Calculated properties

Task: estimate the PBE result for ScTaO2Te2 in P3m1.
Answer: average DOS within approximately ±0.2 eV of the Fermi level 0.663 states/eV per atom

Task: estimate the PBEsol result for ordered TaGe0.5Si1.5 in Amm2.
Answer: lattice parameter a 4.645 Å, lattice parameter b 4.646 Å, unit-cell parameter c 8.221 Å, density 9.711 g cm⁻³ and nearest-neighbor distance averaged over all atoms 2.686 Å

Task: estimate the PBE0 result for 2H-AlCuO2.
Answer: calculated Eg^dir 4.765 eV

Task: estimate the r2SCAN result for CoSe4V2 in C2/m (-1% [100] uniaxial strain).
Answer: lattice parameter a 12.61 Å, lattice parameter b 3.395 Å, unit-cell parameter c 6.100 Å, density 6.768 g cm⁻³, nearest-neighbor distance averaged over all atoms 2.411 Å and shortest Co–neighbor distance in the first coordination shell 2.409 Å